Simulation summary

When TiV2O4(OH)2 (Pnma) is calculated with r²SCAN+U, the net magnetic moment μ is 0.00 Bohr magnetons per atom.

We ran r²SCAN+rVV10 on AlIn2Zn4Li3S10 (P1, #1) and found that its net magnetic moment μ is 0.00 Bohr magnetons per atom.

We ran r²SCAN+rVV10 on NiAs-type scandium monotelluride and found that its net magnetic moment μ is 0.00 Bohr magnetons per atom.

When Mg3CH3Br5 (P31m) is calculated with r²SCAN+rVV10, the net magnetic moment μ is 0.00 Bohr magnetons per atom.